Crystal, Space group, Case, Method, Result
W3MoSe4Te4, Pm, "+3% biaxial strain in the (001) plane, other dimensions held", rev-vdW-DF2, density of states within about 0.4 eV of the Fermi energy 0.329 states/eV per atom; strain energy E_s 24.24 meV per atom; mean in-plane normal stress in the tension-positive convention 5.055 GPa
Hf3Sc3CoSb2, P-62m, -, PET-OMat-S (machine-learned potential), cell volume per atom 21.5 Å3/atom